DFT results

Within DFT-PBE, NdSmMg$_2$Ag$_4$ in P4/mmm, #123 is found to have a G of 4 GPa and a Young's modulus (Y) of 11 GPa.
CsCuZrTe$_3$ in Cmcm, #63 was studied in TASK, where its calculated min. direct gap minus E$_g$ (TASK mGGA) equals 0.00 eV.
Rb$_2$Ba$_4$S$_5$ in P2/m, #10 was studied in r²SCAN+rVV10, where its formation energy from the elements equals -2.03 eV atom⁻¹.
BaBiO$_2$I in C2/m, #12 was studied in DFT-HSE06, where its calculated electronic band gap equals 4.25 eV.
Within r²SCAN+rVV10, Na$_2$ReBr$_6$ in Fm$\bar{3}$m, #225 is found to have a mean atomic volume of 29.2 Å^3/atom.
Within DFT-PBE, NiAl$_2$ in I4/mcm, #140 is found to have a total magnetic moment per atom of 0.00 μB per atom.
Within a study of an altermagnet's splitting in HSE06 (with r²SCAN+U's k-mesh correction), MnF$_2$ in P2$_1$/c, #14 (remark: from a coarse k-mesh) is found to have an average altermagnetic spin splitting (HSE06) of 0.024 eV.
La2LuAlO6 in C2/m was studied in DFT-HSE06, where its calculated direct band gap equals 5.57 eV and its mass per unit volume equals 7.51 g cm⁻³.
Within DFT-HSE06, KCu$_2$P in R$\bar{3}$m, #166 is found to have a mean atomic volume of 25.9 Å^3/atom.
(NH4)2(I2)I2 in C2/m was studied in DFT-r2SCAN, where its r2SCAN high-frequency relative permittivity equals 3.99.
Within DFT-r2SCAN, ordered CaMg$_{0.5}$Cd$_{1.5}$ in P6$_3$/mmc, #194 is found to have a total magnetic moment per atom of 0.00 μB per atom.
Within DFT-HSE06, RbFeF4 in P4/mmm is found to have a calculated direct band gap of 4.93 eV.